[r2SCAN+rVV10] tetragonal LaOF(101)/monoclinic In₆S₇(101) junction: W_sep = 0.530 J/m², shortest interatomic distance across the interface = 2.17 Å, interface dipole (ID) = -0.981 eV
[r2SCAN+rVV10 with HSE06 band edges] P63/mmc Ti2AlC(0001) on R-3m RbSmO2(10-14), fit 2 (remark: this method failed a lab check: a barrier's change between two metals on one substrate; 4f levels left out): φ_Bn = 0.808 eV, φ_Bp = 4.08 eV
[r2SCAN+rVV10 with HSE06 band edges] fcc Pb(100)/cubic CaO(100) (remark: this method failed a lab check: a barrier's change between two metals on one substrate): φ_Bn = 2.32 eV, φ_Bp = 2.99 eV
[r2SCAN+rVV10] bcc Ta(110)/monoclinic Al₂O₃(100) junction, fit 2: shortest interatomic distance across the interface = 2.23 Å, interface dipole (ID) = 1.70 eV
[r2SCAN+rVV10] Fm-3m Au(111) on Pnnm OsSb2(010): shortest interatomic distance across the interface = 2.59 Å, interface dipole (ID) = 0.576 eV
[r2SCAN+rVV10] monoclinic MoO₂(010)/L-Mg₂NF(001) junction (remark: this method failed a lab check: work of separation): W_sep = 1.08 J/m²
[r2SCAN+rVV10] body-centered tetragonal In(101)/rhombohedral MgTiO₃(0001) junction: shortest interatomic distance across the interface = 2.41 Å, interface dipole (ID) = 0.720 eV
[r2SCAN+rVV10 with HSE06 band edges] fcc Ag(111)/rhombohedral MgPSe₃(0001) (remark: this method failed a lab check: a barrier's change between two metals on one substrate): φ_Bn = 0.419 eV, φ_Bp = 2.58 eV
[a dielectric-dependent hybrid + spin-orbit coupling] junction between β-(InₓGa₁₋ₓ)₂O₃ (x = 0.25) and β-(InₓGa₁₋ₓ)₂O₃ (x = 0.125), strained to β-Al₀.₂₅In₀.₂₅Ga₁.₅O₃ (001): conduction band step from β-In₀.₅Ga₁.₅O₃ to β-In₀.₂₅Ga₁.₇₅O₃ = 0.149 eV, theoretical energy gap of β-In₀.₅Ga₁.₅O₃ = 4.58 eV, theoretical energy gap of β-In₀.₂₅Ga₁.₇₅O₃ = 4.78 eV
[r2SCAN+rVV10] fcc Al(110)/perovskite YScO₃(001) junction: shortest interatomic distance across the interface = 1.78 Å, interface dipole (ID) = 0.828 eV
[r2SCAN+rVV10 with HSE06 band edges] cubic RbAu(110)/hexagonal MoS₂(0001) interface: valence band step from MoS₂ to RbAu = 1.53 eV, conduction band step from MoS₂ to RbAu = 0.262 eV
[r2SCAN+rVV10] bcc Ta(110)/tetragonal BaSrTi₂O₆(100) [perovskite (110)] junction (remark: this method failed a lab check: work of separation): W_sep = 2.32 J/m²